First-principles data

1. Ca₃CoIrO₆ (calcium cobalt iridium oxide) (C2/c): HSE06 ε_∞ 4.58, refractive index 2.14, optical birefringence 0.311, optical reflectivity at photon energies below E_g 0.132, clamped-ion polarisability 17.2 Å³ per formula unit
2. Sr2ScNbO6 (C2/m): HSE06 ε_∞ 4.22, refractive index 2.05, optical birefringence 0.012, optical reflectivity at photon energies below E_g 0.119, clamped-ion polarisability 16.2 Å³ per formula unit
3. Sr2Ag2TeSeF2 (P4mm): r²SCAN ε_∞ 5.40, ε_0 − ε_∞ 8.83, refractive index 2.32, optical birefringence 0.279, optical reflectivity at photon energies below E_g 0.159, clamped-ion polarisability 24.4 Å³ per formula unit
4. Ag₂P₂O₇ (C2/m): r2SCAN and HSE06 ε_∞ 4.56, ε_0 − ε_∞ 5.32, refractive index 2.14, optical birefringence 0.800, optical reflectivity at photon energies below E_g 0.131, clamped-ion polarisability 18.0 Å³ per formula unit
5. KCuZrS₃ (potassium copper zirconium sulfide) (Cmcm): r²SCAN ε_∞ 7.10, ε_0 − ε_∞ 28.5, refractive index 2.66, optical birefringence 0.862, optical reflectivity at photon energies below E_g 0.206, clamped-ion polarisability 20.8 Å³ per formula unit
6. CsFe₂S₃ (cesium iron sulfide) (Cmcm): HSE06 ε_∞ 5.27, refractive index 2.30, optical birefringence 0.619, optical reflectivity at photon energies below E_g 0.155, clamped-ion polarisability 20.9 Å³ per formula unit
7. AgGaOS (P2₁/c): HSE06 ε_∞ 4.94, refractive index 2.22, optical birefringence 0.183, optical reflectivity at photon energies below E_g 0.144, clamped-ion polarisability 9.94 Å³ per formula unit
8. ScGa₃N₄ (scandium gallium nitride) (Cm): r²SCAN ε_∞ 5.77, ε_0 − ε_∞ 5.23, refractive index 2.40, optical birefringence 0.032, optical reflectivity at photon energies below E_g 0.170, clamped-ion polarisability 14.2 Å³ per formula unit
9. BaN (barium nitride) (C2/m): r2SCAN+rVV10 and HSE06 ε_∞ 7.16, ε_0 − ε_∞ 15.4, refractive index 2.68, optical birefringence 0.374, optical reflectivity at photon energies below E_g 0.208, clamped-ion polarisability 7.70 Å³ per formula unit
10. cubic rubidium sulfide: HSE06 ε_∞ 2.92, refractive index 1.71, optical birefringence 0.000, optical reflectivity at photon energies below E_g 0.068, clamped-ion polarisability 10.7 Å³ per formula unit
11. SrZr(AsO₄)₂ (C2/m): r²SCAN (remark: has imaginary modes) ε_∞ 3.12, refractive index 1.77, optical birefringence 0.026, optical reflectivity at photon energies below E_g 0.077, clamped-ion polarisability 17.8 Å³ per formula unit, highest infrared-active longitudinal optical mode frequency 951 cm^-1
12. CdZnO2 (Pna21): HSE06 ε_∞ 4.23, refractive index 2.06, optical birefringence 0.016, optical reflectivity at photon energies below E_g 0.119, clamped-ion polarisability 6.85 Å³ per formula unit
13. SrInMoF6 (P-31c): r2SCAN+U and HSE06 (remark: has imaginary modes) ε_∞ 2.55, refractive index 1.60, optical birefringence 0.026, optical reflectivity at photon energies below E_g 0.053, clamped-ion polarisability 13.6 Å³ per formula unit, highest infrared-active longitudinal optical mode frequency 504 cm^-1
14. Y₂Co(SO₄)₂(TeO₃)₂ (P-1): r2SCAN+U and HSE06 ε_∞ 3.17, ε_0 − ε_∞ 5.44, refractive index 1.78, optical birefringence 0.101, optical reflectivity at photon energies below E_g 0.079, clamped-ion polarisability 28.7 Å³ per formula unit
15. Fe₂TiSi (iron titanium silicide) (Fm-3m): r²SCAN ε_∞ 25.5, ε_0 − ε_∞ 23.7, refractive index 5.05, optical birefringence 0.000, optical reflectivity at photon energies below E_g 0.448, clamped-ion polarisability 9.56 Å³ per formula unit
16. GdVO₃ (gadolinium vanadium oxide) (Pnma): HSE06 ε_∞ 4.81, refractive index 2.19, optical birefringence 0.037, optical reflectivity at photon energies below E_g 0.140, clamped-ion polarisability 7.70 Å³ per formula unit
17. LaTeF (P6₃/mmc): HSE06 ε_∞ 6.67, refractive index 2.58, optical birefringence 0.133, optical reflectivity at photon energies below E_g 0.195, clamped-ion polarisability 11.4 Å³ per formula unit
18. RbH2PO4 (I-42d): r²SCAN (remark: has imaginary modes) ε_∞ 2.29, refractive index 1.51, optical birefringence 0.039, optical reflectivity at photon energies below E_g 0.042, clamped-ion polarisability 7.47 Å³ per formula unit, highest infrared-active longitudinal optical mode frequency 1385 cm^-1; vs measured: refractive index 1.47 (at 1064.2 nm, along c, 298 K)
19. CaAg₂GeS₄ (I222): r²SCAN ε_∞ 6.27, ε_0 − ε_∞ 8.79, refractive index 2.50, optical birefringence 0.268, optical reflectivity at photon energies below E_g 0.184, clamped-ion polarisability 26.7 Å³ per formula unit
20. Li₂CdSiO₄ (Pmn2₁): r²SCAN ε_∞ 3.05, ε_0 − ε_∞ 3.89, refractive index 1.75, optical birefringence 0.069, optical reflectivity at photon energies below E_g 0.074, clamped-ion polarisability 8.46 Å³ per formula unit
21. Sm₂OSeF₂ (P6₃/m): HSE06 ε_∞ 4.29, refractive index 2.07, optical birefringence 0.167, optical reflectivity at photon energies below E_g 0.122, clamped-ion polarisability 12.8 Å³ per formula unit
22. Ni2FeSbO6 (R3): HSE06 ε_∞ 4.74, refractive index 2.18, optical birefringence 0.027, optical reflectivity at photon energies below E_g 0.137, clamped-ion polarisability 13.9 Å³ per formula unit
23. SbPS (P1): HSE06 ε_∞ 8.88, refractive index 2.98, optical birefringence 0.341, optical reflectivity at photon energies below E_g 0.248, clamped-ion polarisability 13.7 Å³ per formula unit
24. tribarium tungstate (Ba₃WO₆) (P2₁/c): HSE06 ε_∞ 3.96, refractive index 1.99, optical birefringence 0.021, optical reflectivity at photon energies below E_g 0.110, clamped-ion polarisability 20.1 Å³ per formula unit